compound	space group	theory	interband ε2 (3 eV)	interband ε2 (5 eV)
Y6AsP3S2	C2/m	r²SCAN	7.7	8.1